DFT results

compound	case	method	remark	result
Si-terminated MnP-type RhSi(011) with one Si atom replaced by Ir at a depth of 4.2 Å	unit cell with b < a < c	RPBE on rescaled rev-vdW-DF2 geometries	the same calculation in rev-vdW-DF2 missed its lab check on pure metals	substitutional energy of Ir at the Si site (μ_Ir and μ_Si from the pure solids) 3.59 eV
P_Ni in a-Ni60Nb40	avg. over sites	RPBE on r²SCAN geometries	not checked against measurements; a learned potential made the glass; only 2 sites gave a value	substitutional formation energy referenced to bulk P and bulk Ni -1.26 eV
Ge on Ru's site in amorphous Ru50Ti50	mean over sites	r2SCAN	not checked against measurements; a learned potential made the glass	substitutional formation energy referenced to bulk Ge and bulk Ru -0.57 eV
Ni_Ta defect at a depth of 0.6 Å in N-terminated ε-TaN(10-11)	-	r²SCAN+rVV10 on rescaled rev-vdW-DF2 geometries	the same calculation in rev-vdW-DF2 missed its lab check on pure metals	energy of substituting an atom from ferromagnetic solid nickel for tantalum, with the removed atom going to solid tantalum 1.35 eV; ΔE_seg (this site minus the equivalent site at 3.7 Å depth) -3.09 eV
Nb in place of one Ru atom 2.1 Å below the Al/Ru-terminated RuAl(110) surface	-	BEEF-vdW on rescaled rev-vdW-DF2 geometries	the same calculation in rev-vdW-DF2 missed its lab check on pure metals	substitutional energy of Nb at the Ru site (μ_Nb and μ_Ru from the pure solids) -0.29 eV; ΔE_seg (this site minus the equivalent site at 4.2 Å depth) -0.85 eV
Sb at one Si site 2.7 Å deep in the Si-terminated hexagonal MoSi2(10-11) slab	-	RPBE on rescaled rev-vdW-DF2 geometries	the same calculation in rev-vdW-DF2 missed its lab check on pure metals	ΔE for host + SbH3(g) → host with Sb in place of one Si + 3/2 H2(g) + Si(s) 0.95 eV; ΔE_seg (this site minus the equivalent site at 4.5 Å depth) -0.24 eV
Hf_Si in NiSi(010) (Ni/Si-terminated, site depth 1.6 Å)	unit cell with b < a < c	BEEF-vdW on rescaled rev-vdW-DF2 geometries	the same calculation in rev-vdW-DF2 missed its lab check on pure metals; metastable, as a structure with a displaced host atom lies lower	substitutional energy of Hf at the Si site (μ_Hf and μ_Si from the pure solids) 0.26 eV; ΔE_seg (this site minus the equivalent site at 5.0 Å depth) -0.52 eV
Nb in place of one Rh atom 0.2 Å below the Al/Rh-terminated RhAl(110) surface	-	BEEF-vdW on rescaled rev-vdW-DF2 geometries	the same calculation in rev-vdW-DF2 missed its lab check on pure metals	substitutional energy of Nb at the Rh site (μ_Nb and μ_Rh from the pure solids) 2.53 eV; ΔE_seg (this site minus the equivalent site at 4.3 Å depth) -0.58 eV
Zr_Cu defect 2.5 Å below the Cu(110) surface	-	RPBE on rescaled rev-vdW-DF2 geometries	the same calculation in rev-vdW-DF2 missed its lab check on pure metals	substitutional energy of Zr at the Cu site (μ_Zr and μ_Cu from the pure solids) 0.13 eV; ΔE_seg (this site minus the equivalent site at 3.7 Å depth) -0.31 eV
substitutional Hf at a lattice site 5.2 Å below the ferromagnetic Ni(100) surface	-	rev-vdW-DF2	this method missed its lab check on pure metals	energy to replace one nickel atom with hafnium, using solid hafnium and ferromagnetic solid nickel as reservoirs -1.28 eV
Ru substituted for one Si atom 5.1 Å below the Si-terminated C49-TiSi2(021) surface	cell axes ordered a < c < b	r²SCAN+rVV10 on rescaled rev-vdW-DF2 geometries	the same calculation in rev-vdW-DF2 missed its lab check on pure metals; the real surface would probably be partly covered by its own adatoms	substitutional energy of Ru at the Si site (μ_Ru and μ_Si from the pure solids) 0.83 eV
In_Ni in NiAl(100) (Al-terminated, site depth 4.3 Å)	-	BEEF-vdW on rescaled rev-vdW-DF2 geometries	the same calculation in rev-vdW-DF2 missed its lab check on pure metals; the clean slab may be magnetic	substitution energy of In for Ni (In referenced to gas-phase InH3 minus 3/2 H2, Ni to ferromagnetic bulk Ni) 1.21 eV